Crystal & Symmetry & System & Functional & Remark & Formation energy E$_{f}$ [eV] \\
\hline
V$_{6}$MnIn & Pm-3 & neutral In$_{Mn}$ defect, 32-atom cell, from the pure elements & PET-OMat-S (machine-learned potential) & - & 0.2 \\
Y$_{4}$IrTe$_{3}$ & Cmmm & neutral V$_{Y}$ defect (next to 1 Ir and 5 Te), 32-atom cell, from the pure elements & SG4 & doubtful: it includes the strain energy of another functional's geometry & 2.4 \\